Simulation summary

4H-silicon carbide (#186), complex of a silicon-on-carbon antisite defect and oxygen at an interstitial site, 4H polytype, charge -1, spin 1/2, on the hexagonal site of C, about Cs symmetry, nucleus: O with 4 Si at 1.82 to 1.90 Å, part of the defect, 1.82 Å from the atom with the most spin; r²SCAN on HSE06 geometries (remark: this charge is never the stable one); ¹⁷O CQ -5.02 MHz; ∫(ρ↑ − ρ↓) dV over the atom's Voronoi cell 0.141 electrons
InAlP2 (P-4m2) with Be on 3.12% of the Al sites (3.4×10²⁰ cm⁻³), ordered alloy, periodic array of neutral dopants, at the undoped r2SCAN lattice, no spin-orbit coupling; TASK on r²SCAN geometries (remark: not checked against measurements; the band edge that is followed isn't the host's outermost in this method); calculated bandgap of the undoped material 2.574 eV
gallium nitride, complex of cadmium replacing gallium and fluorine replacing nitrogen, charge 0, spin 1/2, about C1 symmetry, nucleus: Cd with 3 N at 2.15 to 2.18 Å and 1 F at 2.36 Å, part of the defect, 3.13 Å from the atom with the most spin; r²SCAN on HSE06 geometries (remark: this charge is never the stable one); ∫(ρ↑ − ρ↓) dV over the atom's Voronoi cell 0.103 electrons
the gas-phase dissociative ionization e⁻ + TeMe(NHtBu) → Te(NHtBu) + CH3⁺ + 2 e⁻; ωB97M-V//ωB97X-D3(BJ) (remark: not checked against measurements); thermochemical threshold at 0 K 11.88 eV
reaction Ru(acac)2(CO)2* + O* → Ru(acac)2(CO)* + CO2* on Ru(10-15) precovered with 5.9 O per nm², 1.69 nm² cell, acac: acetylacetonate; harmonic transition-state theory on optB88-vdW//rev-vdW-DF2 (remark: the same calculation in rev-vdW-DF2 missed its lab check on clean surfaces' barriers; the layer rearranges into a higher form than its reference, and a lower one may exist; the search may have missed a lower arrangement of the layer; the barrier may be too low, as DFT didn't follow the whole path; DFT didn't follow the whole path; may be too fast, as any rise to the separated fragments isn't counted); log10 k_fwd (s⁻¹ per site, unit coverages) at 200 °C -3.8; log10 k_fwd (s⁻¹ per site, unit coverages) at 300 °C -0.7; log10 k_fwd (s⁻¹ per site, unit coverages) at 400 °C 1.5
a shorted capacitor of polar (Pca21) Hf0.5Zr0.5O2 (001) between Ag(111) electrodes, 8 cation planes thick, ordered alloy, fcc Ag strained to fit the film, abrupt single-domain model, polarization counted from cubic fluorite, polarized from bottom to top, with one O moved from the film's outermost layer into the electrode at the top interface, one per 79 Å², neutral cell, planes counted from the interface that the polarization points away from; r²SCAN+rVV10 (remark: not checked against measurements); defect-induced band shift in cation layer 1 with respect to the Fermi level -0.06 eV; defect-induced band shift in cation layer 2 with respect to the Fermi level -0.06 eV; defect-induced band shift in cation layer 3 with respect to the Fermi level -0.07 eV; defect-induced band shift in cation layer 4 with respect to the Fermi level -0.08 eV; defect-induced band shift in cation layer 5 with respect to the Fermi level -0.10 eV; defect-induced band shift in cation layer 6 with respect to the Fermi level -0.14 eV
indium phosphide (#216), decohesion between adjacent (100) planes, stepped cut, 5.91 × 5.91 Å cell; PBEsol on rescaled r²SCAN geometries (remark: not checked against measurements; may be of another magnetic state; the clean faces are a reconstruction, which may need heat to form; may depend on the slab's thickness); relaxed work of separation W_sep for the lowest-energy structure found with r2SCAN (both surfaces combined) 1.819 J/m^2
cubic Y2O3 (Ia-3), Sb on Y's site, in its lowest form at each charge; DD-r²SCAN (remark: not checked against measurements); triply degenerate eigenvalue of the elastic dipole tensor (q = 0, > 0 for dilatation of the crystal) 2.1 eV
reaction CH3C(O)CHC(CH2)O* → CH3C(O)CHCCH2* + O* on Si-terminated IrSi(011) (axes b < a < c) precovered with 2.5 OH per nm², slab area 1.57 × 10⁻¹⁴ cm² per cell; rev-vdW-DF2; stretched C-O bond length in the TS geometry (bond breaking) 2.37 Å; ν_imag of the transition state (magnitude, slab frozen) 200 1/cm; net Bader charge of the adsorbate at the transition state -2.45 e; zero-point energy correction to the forward activation energy -0.09 eV
polar orthorhombic (Pca21) Hf₀.₂₅Zr₀.₇₅O₂ with Sr on 6.25% of the cation sites and compensating vacancies on 3.12% of the O sites, σ = 0, single SQS configuration, Zr₂₃Hf₇Sr₂O₆₂; r2SCAN (remark: not checked against measurements); cell parameter a 5.301 Å; b-axis lattice parameter 5.068 Å; lattice parameter c 5.140 Å
polar orthorhombic (Pca21) Hf₀.₅Zr₀.₅O₂ with Tm on 6.25% of the cation sites and compensating vacancies on 1.56% of the O sites, 0 GPa, one Hf₁₅Zr₁₅Tm₂O₆₃ quasirandom supercell, spatially uniform +P to −P switching, cross-plane oxygen motion through Pbcm; HSE06 on r²SCAN+rVV10 geometries (remark: not checked against measurements); polarization switching barrier 178.7 meV per formula unit
clean Ta(110) surface, O atom (bonded to 3 Ta of the surface) of reacted OH (split into O (on Ta) and H (on Ta)), coverage = 0.81/nm2; RPBE ΔSCF on r²SCAN+rVV10 geometries (remark: not checked against measurements; other products may be lower); work-function-corrected O 1s binding energy shift vs. O with 2 bonded H neighbours in H₂O vapour (Φ of the adsorbate-free surface added) -4.68 eV
individual Sn atom on the (110) surface of W; RPBE (remark: the same calculation in r2SCAN+rVV10 missed its lab check on barriers); adatom migration barrier for hopping in the most favourable direction 0.396 eV
H interstitial near the a-SiO₂/β-Ga₂O₃(2̄01) interface, 5.9 Å from interface 2 in a-SiO₂, bonded to 1 O for q = +1 and to 1 Si for q = -1; HSE06 (remark: one site in one model; its depth differs with its charge); total spin magnetization in charge state +1 0.00 μB; minimum bond length at the H atom (H–O bond), charge state +1 1.034 Å; q_IAO(H), charge state +1 0.40 e
wurtzite Al₀.₆₇Sc₀.₃₃N(0001) grown on Pt(111) and capped with Au(111), under short-circuit conditions, 8 cation planes thick, ordered alloy with zigzag chains of the rarer cation, fcc Pt and fcc Au strained to fit the film, abrupt single-domain model; RPBE on r²SCAN+rVV10 geometries (remark: not checked against measurements; such voltages were far off in lab checks, mostly with the wrong sign); built-in potential Vbi (n-type Schottky barrier at the top electrode minus that at the bottom, at D = 0) -0.07 V
M-phase (P21/c) ZrO₂ (001) film with 6 layers of metal ions and vacuum on both sides, unpassivated slab, 2×1 in-plane supercell, 1 Al in place of Zr and 1 H interstitial per 54 Å², dopants in the outermost cation plane; LDA on r²SCAN+rVV10 geometries (remark: not checked against measurements; includes a lasting rearrangement of the host); solution energy (corundum and H₂O consumed, monoclinic ZrO₂ formed) -0.817 eV per Al; change in vacuum-level offset upon doping (face nearer the dopants minus far face) -0.60 eV
wurtzite ZnO (P63mc), Ag on Zn's site next to S on O's site, charge 0, spin 1/2, about C3v symmetry, nucleus: Zn with 4 O at 1.97 to 2.02 Å, 4.69 Å from the atom with the most spin; HSE06 (remark: the isotropic part lacks core polarization); ⁶⁷Zn isotropic hyperfine interaction A_iso 2.65 MHz; ⁶⁷Zn anisotropic hyperfine constant b (A∥ = a + 2b) 0.49 MHz
adsorbate-free GaSb(110), etch step (*Cl)(*SbH)GaCl2 → the surface without it + GaCl3(g) (GaCl3 leaving; once the site has reacted with 3 HCl), periodic surface cell, 1.58 nm² in area; rev-vdW-DF2//r²SCAN+rVV10 (remark: not checked against measurements; no saddle was found); activation energy barrier 1.25 eV
clean Cu(100) surface, band of the symmetric C-H stretch of CH3 bonded to N (2 modes per cell) at the reacting site after the step SiMe3(NMe2) → SiMe3* + NMe2*, computational cell 1.0 nm² in area; r²SCAN+rVV10 (remark: not checked against measurements; the product may have lower forms); IIR per cell (E ⊥ surface) 1.3 km/mol
wurtzite ZnO with Co on 33.3% of the cation sites, stress-free, one quasi-random Zn32Co16O48 cell, single domain; HSE06 (remark: the same calculation in r2SCAN+rVV10 missed its lab check; an electronic state is unsure); piezoelectric coefficient d33 9.5 pm/V; piezoelectric coefficient d31 -4.5 pm/V; piezoelectric coefficient d15 -9.6 pm/V; clamped-film piezoelectric coefficient d33,f along c 4.95 pm/V
TaN/o-Hf₀.₅Zr₀.₅O₂/TaN stack in short circuit ((001)-oriented Pca2_1 film, Ta-terminated (111) electrodes), 8 cation layers thick, ordered alloy, rock-salt TaN strained to match the film, abrupt interfaces, single domain, polarization referenced to cubic fluorite, 1/2 extra N per outermost cation at the top interface, polarization pointing away from that interface; PBEsol on r²SCAN+rVV10 geometries (remark: not checked against measurements; an electrode reconstructed; an electrode reconstructed in the reference capacitor); Φn(top interface) − Φn(stoichiometric top interface) 0.03 eV
O₃ on amorphous Ta₂O₅ with 4.7 OH/nm², non-dissociative adsorption, θ = 0.79 nm⁻²; r²SCAN+rVV10 (remark: the gap nearly closes, so it's sensitive to the cell and method; one small patch, and a learned potential made the glass; the surface is metastable, as it has a lower form); adsorbate net charge from Bader analysis -0.06 e; E_vac(after adsorption) − E_vac(before adsorption) 0.20 eV
the reaction CH3CH2I* → CH3CHI* + H* on Rh(111) precovered with 9.9 F per nm², 1.01 nm² cell; RPBE//rev-vdW-DF2; Ea from the adsorbed reactant 1.26 eV
IGZO (#10), complex of lithium replacing zinc and fluorine at an interstitial site, Ga and Zn ordered in rows, charge -1, spin 1/2, about C1 symmetry, nucleus: O with 1 Ga at 1.86 Å and 2 Zn at 1.98 to 2.03 Å, 2.31 Å from the atom with the most spin; HSE06; ¹⁷O isotropic hyperfine coupling constant -57.4 MHz; electron–nuclear dipolar coupling constant T for ¹⁷O (A∥ = A_iso + 2T) -37.2 MHz; ¹⁷O CQ 3.60 MHz; quadrupolar asymmetry parameter ηQ 0.45; ∫(ρ↑ − ρ↓) dV over the atom's Voronoi cell 0.217 electrons; s-orbital spin population in the atom's PAW sphere 0.008 electrons